Computed values

crystal & space group & method & result \\
\hline
SrNi₂TeO₆ & R3 & r²SCAN+U & electrons per atom (filled shells, Ni 3d) 8.2; band centre from the valence band top (filled shells, Ni 3d) -2.60 eV; electrons per atom (filled shells, Te 5s) 0.7; band centre from the valence band top (filled shells, Te 5s) -9.62 eV; electrons per atom (filled shells, Te 5p) 1.2; band centre from the valence band top (filled shells, Te 5p) -5.53 eV \\
Cs2RbAl3F12 & R-3m & r²SCAN & electrons per atom (filled shells, F 2p) 5.7; band centre from the valence band top (filled shells, F 2p) -1.69 eV \\
Y₂Ag₂Sn & P4/mbm & r²SCAN & electrons per atom (filled shells, Sn 5p) 3.1; band centre from the Fermi level (filled shells, Sn 5p) -2.46 eV \\
LiNbOsGe & F4̄3m & r²SCAN & electrons per atom (filled shells, Nb 4d) 4.3; band centre from the valence band top (filled shells, Nb 4d) -2.53 eV; electrons per atom (filled shells, Os 5d) 7.1; band centre from the valence band top (filled shells, Os 5d) -2.76 eV; electrons per atom (filled shells, Ge 4s) 1.3; band centre from the valence band top (filled shells, Ge 4s) -9.65 eV \\
LaScRuGe₂ & I4̄m2 & r²SCAN & electrons per atom (filled shells, La 5d) 2.2; band centre from the Fermi level (filled shells, La 5d) -2.31 eV; electrons per atom (filled shells, La 4f) 0.2; band centre from the Fermi level (filled shells, La 4f) -1.68 eV; electrons per atom (filled shells, Sc 3d) 1.8; band centre from the Fermi level (filled shells, Sc 3d) -1.87 eV \\
TlAgInBr₅ & C2/c & r²SCAN+rVV10 & electrons per atom (filled shells, Tl 6s) 2.0; band centre from the valence band top (filled shells, Tl 6s) -4.14 eV; electrons per atom (filled shells, Tl 6p) 0.8; electrons per atom (filled shells, Ag 4d) 9.9; band centre from the valence band top (filled shells, Ag 4d) -2.29 eV; electrons per atom (filled shells, In 5s) 0.9 \\
SmGdV₂O₈ & I4̄m2 & r²SCAN & electrons per atom (filled shells, Sm 5d) 1.1; band centre from the valence band top (filled shells, Sm 5d) -2.50 eV; electrons per atom (filled shells, Gd 5d) 1.1; band centre from the valence band top (filled shells, Gd 5d) -2.49 eV; electrons per atom (filled shells, Gd 4f) 7.1; band centre from the valence band top (filled shells, Gd 4f) -1.95 eV \\
NiPt(NH3)4(C2O4)2·4H2O & I222 & r²SCAN+U+rVV10 & electrons per atom (filled shells, N 2p) 4.3; band centre from the valence band top (filled shells, N 2p) -6.07 eV; electrons per atom (filled shells, H 1s) 0.4; band centre from the valence band top (filled shells, H 1s) -7.35 eV; electrons per atom (filled shells, Ni 3d) 8.2; band centre from the valence band top (filled shells, Ni 3d) -2.30 eV \\
Rb₃Ru₂Br₉ & P6₃/mmc & r²SCAN+rVV10 & electrons per atom (filled shells, Rb 4p) 6.0; band centre from the valence band top (filled shells, Rb 4p) -10.14 eV; electrons per atom (filled shells, Ru 4d) 6.8; band centre from the valence band top (filled shells, Ru 4d) -2.19 eV; electrons per atom (filled shells, Br 4p) 5.4; band centre from the valence band top (filled shells, Br 4p) -2.59 eV \\
CaAg2Zn & Pnma & r²SCAN & electrons per atom (filled shells, Ag 4d) 9.9; band centre from the Fermi level (filled shells, Ag 4d) -5.02 eV; electrons per atom (filled shells, Zn 3d) 10; band centre from the Fermi level (filled shells, Zn 3d) -7.57 eV \\
Ca2Rh2Si & C2/c & r²SCAN & electrons per atom (filled shells, Rh 4d) 8.7; band centre from the Fermi level (filled shells, Rh 4d) -2.40 eV; electrons per atom (filled shells, Si 3p) 2.9; band centre from the Fermi level (filled shells, Si 3p) -3.56 eV \\
ZrNi5P2 & Immm & r²SCAN & electrons per atom (filled shells, Zr 4d) 3.1; band centre from the Fermi level (filled shells, Zr 4d) -3.07 eV; electrons per atom (filled shells, Ni 3d) 8.8; band centre from the Fermi level (filled shells, Ni 3d) -2.40 eV; electrons per atom (filled shells, P 3p) 3.8; band centre from the Fermi level (filled shells, P 3p) -5.78 eV \\